Simulation summary

Task: estimate the r2SCAN ΔSCF on r2SCAN+rVV10 geometries result for a Sb atom (in C4H10O2Sb; bonded to 2 O, and to O of the surface) of the adsorbed product of the step O-H* + Sb(OEt)3 → O-Sb(OEt)2* + EtOH on (0001)-oriented α-Al$_2$O$_3$ with its surface hydroxylated to 15.3 bridging OH per nm² (surface coverage 0.73 nm⁻²) (remark: its lab check passed, but had no case like this; its calibration, in a metal, may not carry over; the product may have lower forms; less sure, as electrons probably drifted into a level that the hole pulls down).
Answer: Sb 3d5/2 core-level binding energy (CLBE, from the surface's pre-adsorption vacuum level, aligned to one measured peak) 534.27 eV

Q: What does HSE06 ΔSCF on r2SCAN+rVV10 geometries give for a Sb atom (in C6H18ClInSbSi2; bonded to 2 Si and In) of the adsorbed product of the step O-InCl2* + Sb(SiMe3)3 → O-InCl(Sb(SiMe3)2)* + SiMe3Cl (earlier: InCl3 monomer binds at O-H and loses Cl as HCl) on OH-terminated α-cristobalite SiO$_2$(101) bearing 4.9 single Si–OH groups per square nanometer (surface coverage 0.61 nm⁻²) (remark: its lab check passed, but had no case like this; its calibration, in a metal, may not carry over; the product may have lower forms; less sure, as electrons probably drifted into a level that the hole pulls down)?
A: The Sb 3d5/2 core-level binding energy (CLBE, from the surface's pre-adsorption vacuum level, aligned to one measured peak) is 533.62 eV.